Simulation summary

Task: estimate the r2SCAN+rVV10 result for the band of the O-H stretch of weakly hydrogen-bonded OH bonded to Si (the higher in wavenumber of 2 such; one mode per cell) at the reacting site before the step O-HfCl3* + NH3 → O-HfCl2(NH2)* + HCl (earlier: HfCl4 binds at O-H and loses Cl as HCl) on α-cristobalite SiO₂(101) surface with 4.9 single silanol groups per nm² (1.6 nm² cell) (remark: such values missed their lab check in r2SCAN+rVV10; rough for a hydrogen-bonded group).
Answer: anharmonic frequency (Morse estimate) 3591 cm^-1

Q: What does rev-vdW-DF2 give for interstitial B in the subsurface of Al-terminated θ-CuAl₂(001) (1.4 B atoms/nm², most stable site up to 2.15 Å deep)?
A: The h_B above the clean-surface top atomic plane is -1.11 Å, the r(B–nearest Al) is 2.16 Å, the r(B–nearest Cu) is 2.25 Å and the Bader net atomic charge Q(B) is -2.45 e.

Task: estimate the scalar-relativistic MP2 result for a two-atom system of uncharged N and Ar in free space (lowest electronic state found, head-on collision, by centre-of-mass energy) (remark: not checked against measurements).
Answer: r_min(E = 1 eV) 2.163 Å, r_min(E = 3 eV) 1.839 Å, r_min(E = 10 eV) 1.215 Å, r_min(E = 30 eV) 0.974 Å, r_min(E = 100 eV) 0.748 Å and r_min(E = 300 eV) 0.536 Å

Task: estimate the HSE06 result for H_i near the a-Al₂O₃/a-In₃GaZn₂O₈ interface (2.1 Å into the amorphous In3GaZn2O8 from interface 1, bonded to 1 O at charge +1, bonded to 1 In + 1 Zn at charge -1) (remark: one site in one model).
Answer: net spin moment, q = -1 0.00 Bohr magnetons, minimum bond length at the H atom (H–Zn bond), charge state -1 1.706 Å and IAO charge of the H atom, charge state -1 -0.35 e

Q: What does DD-PBE0 give for nitrogen substituting for oxygen in amorphous InGaZnO₄ with a low density of 5.24 g/cm³ (at an O site originally bonded to Ga at 1.91 Å, Zn at 1.95 Å, In at 2.17 Å) (remark: a learned potential made the glass; not checked against measurements, and a related check on crystals missed; one site in one model)?
A: The reaction energy for filling the oxygen vacancy with ½N₂ (charge state 0 → -1, Fermi level at the CBM, negative if favorable) is -0.98 eV and the reaction energy for filling the oxygen vacancy with ½N₂ (charge state +2 → -1, Fermi level at the CBM, negative if favorable) is -2.94 eV.

Task: estimate the CCSD(T)//ωB97X-D3(BJ) result for the gas-phase dissociation iPrOH → OiPr + H (parent molecule: isopropanol) (remark: not checked against measurements).
Answer: bond cleavage energy at 0 K 4.50 eV

Q: What does r2SCAN give for an In atom (bonded to 5 O; 3.01 Å from the defect) at interstitial H (charge -1; as a hydroxyl; nearest metals Zn at 2.5 Å, In at 2.6 Å, In at 2.6 Å, Zn at 2.9 Å and Ga at 3.0 Å) in amorphous multicomponent oxide with In, Ga and Zn cations in a mole ratio of 2:2:1 (remark: such values missed their lab check, which had only other elements; a learned potential made the glass; metals trap two of the electrons, and in HSE06 such forms are almost never as stable as charge +1; includes a lasting rearrangement of the glass)?
A: The ¹¹⁵In nuclear quadrupole coupling constant (C_Q) is -152 MHz and the quadrupolar asymmetry parameter η_Q is 0.84.

Task: estimate the HSE06 ΔSCF on r2SCAN geometries result for interstitial Ir in diamond cubic Si in Fd-3m (charge -1, atom: Si with 4 Si at 2.30 to 2.45 Å and 1 Ir at 2.37 Å, 2.4 Å from the defect) (remark: such values missed their lab check; one k-point can split like atoms by about 0.3 eV; the frozen core may make Si's shifts 10 to 20% too large).
Answer: Si 2p core-electron binding energy shift (ΔCEBE) relative to the pristine lattice -0.46 eV

Q: What does PBEsol + defect scattering theory give for Ag at a substitutional site in Ru in P6₃/mmc, #194?
A: The average residual resistivity per at.% over crystal directions, dilute limit is 4.59 μΩ cm per at.%.

Task: estimate the r2SCAN result for the P_Si substitutional defect at the (011) twin boundary of MnP-type NiSi (1.51 solute atoms per nm²) (remark: not checked against measurements).
Answer: segregation energy at the most favorable site relative to the corresponding bulk NiSi site, negative if segregating -0.11 eV

Task: estimate the PBEsol result for the hop of a single Ta impurity into an adjacent Ir vacancy in Ir in Fm3̄m, #225 (2.72 Å jump with fractional vector 0, 0.5, 0.5) (remark: not checked against measurements).
Answer: activation barrier for the jump 2.39 eV

Q: What does scalar-relativistic CCSD(T) give for a two-atom system of uncharged He and Mn in free space (lowest electronic state found, classical scattering by the repulsive part of the potential, by centre-of-mass energy) (remark: not checked against measurements)?
A: The transport cross-section σ_tr at E = 100 eV is 1.20 Å², the transport cross-section σ_tr at E = 300 eV is 0.564 Å², the transport cross-section σ_tr at E = 1000 eV is 0.221 Å² and the transport cross-section σ_tr at E = 3000 eV is 0.0742 Å².

Q: What does LAK on r2SCAN geometries give for an O atom (neighbours Zn at 1.99 Å (which has 4 O), In at 2.12 Å (4 O), In at 2.13 Å (6 O), In at 2.45 Å (6 O); 3.62 Å from the defect) at an O vacancy holding one H (charge 0; as H on metal; the missing O was bonded to 3 In and 1 Ga; nearest metals In at 2.0 Å, Ga at 2.1 Å, In at 2.2 Å, In at 2.3 Å and Zn at 3.2 Å) in amorphous multicomponent oxide with In, Ga and Zn cations in a mole ratio of 3:1:2 (remark: a learned potential made the glass; it may ionize in a larger cell; this form is never the stable one in HSE06)?
A: The s-like net spin within the atom's PAW radius is 0.007 electrons and the p spin population ρ_p inside the atom's PAW sphere is 0.087 electrons.

Q: What does HSE06-D3//r2SCAN+rVV10 give for AlMe2Cl adsorbed on hydroxylated bixbyite Y2O3(111), with 3.1 bridging OH per nm² (coverage 0.52 per nm², intact) (remark: not checked against measurements; counts from the monomer, though the vapour can be largely dimers)?
A: The E_ads (negative for stable adsorption) is -3.55 eV.

Q: What does DLPNO-CCSD(T)/CBS//B3LYP-D4 plus ωB97M-V/SMD solvation give for Si–C bond cleavage by aqueous F⁻ in the low-k organosilicate cluster model Si(CH₃)₂(OH)-CH₃ (3 further explicit waters, etchant at 1 mol/L, direct path with no adduct) (remark: this method missed its lab check; the change with temperature is unreliable)?
A: The log10 of the Eyring rate constant per bond (s⁻¹) at 80 °C and 1 M etchant is -14.3.

Task: estimate the DD-RSH-CAM result for a Co-on-Mg substitution in periclase (MgO) (remark: less sure for a partly filled d or f shell; a charge may not be stable; the carriers may be the host's own; the host's gap may be too wide; this method missed its lab check).
Answer: transition level ε(+/3+) measured from the VBM 0.22 eV and transition level ε(+/3+) measured down from the CBM 8.31 eV

Q: What does ωB97M-V//ωB97X-D3(BJ) give for the reaction SnCl₄(OH₂)⁺(g) → SnCl₃(OH₂)(g) + Cl⁺(g) (remark: not checked against measurements)?
A: The E_diss at 0 K is 6.16 eV.

Task: estimate the rev-vdW-DF2 result for the elementary step Ta(CO)₃* + * → Ta(CO)₂* + CO* on Si-terminated TaSi₂(101̄2).
Answer: d_TS(Ta-C), breaking bond 2.73 Å, magnitude of the TS imaginary frequency with the slab atoms held fixed 100 cm^-1, transition-state net Bader charge of the adsorbate -0.04 e and ΔZPE‡ (forward) -0.02 eV

Q: What does r2SCAN ΔSCF on r2SCAN+rVV10 geometries give for a C atom (bonded to 2 H, C and Zn, and to Mo of the surface) of intact adsorbed ZnEt2 on Mo(110), with half a layer of O in threefold hollows (2×1) (coverage 0.89 per nm²) (remark: not checked against measurements; at best metastable, as a reacted form is lower)?
A: The core-level C 1s binding-energy shift (relative to C bonded to 2 H, C and Zn in gaseous ZnEt2, after adding the adsorbate-free surface's work function) is -1.07 eV, the initial-state part of the C 1s shift (relative to C bonded to 2 H, C and Zn in gaseous ZnEt2, after adding the adsorbate-free surface's work function) is 1.98 eV and the final-state (screening) part of the C 1s shift (relative to C bonded to 2 H, C and Zn in gaseous ZnEt2, after adding the adsorbate-free surface's work function) is -3.05 eV.

Task: estimate the PBE0-D3(BJ)//ωB97X-D3(BJ) result for the gas-phase dissociative ionization e⁻ + HfCl4(CO) → HfCl4 + CO⁺ + 2 e⁻ (remark: not checked against measurements).
Answer: minimum energy thermochemically required for the reaction at 0 K 14.26 eV

Q: What does r2SCAN ΔSCF give for a Ge-on-Zr substitution in monoclinic ZrO₂ (charge 0, atom: O with 1 Ge at 1.86 Å and 2 Zr at 2.08 to 2.19 Å, 1.9 Å from the defect) (remark: such values missed their lab check)?
A: The ΔE_B(O 1s) relative to the same site in the perfect lattice is 0.27 eV, the O 1s core-level binding energy shift relative to the average over O sites in the perfect crystal is 0.04 eV, the initial-state component of the oxygen 1s XPS chemical shift, referenced to the same crystallographic site in the defect-free host is 0.22 eV and the final-state contribution to the O 1s core-level shift relative to the same site in the perfect crystal is 0.05 eV.

Q: What does HISS give for a regular Si-O bond near the interface of amorphous SiO2 on amorphous InGaZnO4 (0.1 Å into the amorphous InGaZnO4 from interface 2, total charge 0, reaction: Si-O + H2 → Si-H + H-O) (remark: one path at one site in one model; an end point may not be fully relaxed; the path dips below its start; the path dips below its end; the products have a lower arrangement; not checked against measurements)?
A: The ΔE = E_final − E_initial is 1.32 eV.

Task: estimate the HSE06-D3(BJ) result for the band of the rock of CH3 bonded to Si (the highest in wavenumber of 3 such; 2 modes per cell) at the reacting site after the step N-H* + SiMe3Cl → N-SiMe2Cl* + CH4 on β-Si₃N₄(0001) surface terminated with 6.0 NH₂ and 6.0 NH per nm² (1.5 nm² cell) (remark: not checked against measurements; the product may have lower forms).
Answer: per-cell infrared absorption intensity for light polarized normal to the surface 6.0 km/mol

Q: What does LAK on r2SCAN geometries give for an O atom (bonded to 1 Ga and 2 Zn; to 1 In, 1 Ga and 2 Zn without the defect; 2.75 Å from the defect) at interstitial H (charge -1; as H on metal; nearest metals Zn at 1.7 Å, In at 1.9 Å, Zn at 2.7 Å, Ga at 2.9 Å and Zn at 3.4 Å) in amorphous multicomponent oxide with In, Ga and Zn cations in a mole ratio of 1:1:2 (remark: such values missed their lab check; a learned potential made the glass; usually not the lowest form at this charge; includes a lasting rearrangement of the glass)?
A: The oxygen-17 quadrupolar coupling C_Q is -2.68 MHz.